{"compound": "normal spinel magnesium aluminium oxide", "method": "r²SCAN's harmonic phonons, and in part a learned potential's expansion of a structure that it relaxed and DFT didn't", "ΔE_g(ZPR) with r²SCAN phonons [meV]": -801, "ΔE_g(300 K) vs. the clamped-nuclei gap (r²SCAN phonons) [meV]": -893, "band gap temperature coefficient near 300 K (r2SCAN phonons) [meV/K]": -0.710}
{"compound": "gallium mononitride", "method": "r²SCAN's harmonic phonons, and in part a learned potential's expansion of a structure that it relaxed and DFT didn't", "ΔE_g(ZPR) with r²SCAN phonons [meV]": -240, "ΔE_g(300 K) vs. the clamped-nuclei gap (r²SCAN phonons) [meV]": -305, "band gap temperature coefficient near 300 K (r2SCAN phonons) [meV/K]": -0.392}